| formula | case | method | remark | optical permittivity perpendicular to c | optical permittivity along c |
|---|---|---|---|---|---|
| wurtzite GaN with Gd on 33.3% of the cation sites | (0001) film at 0% biaxial strain, one quasi-random Ga32Gd16N48 cell | PBEsol | the same calculation in r2SCAN+rVV10 missed its lab check | 6.84 | 6.90 |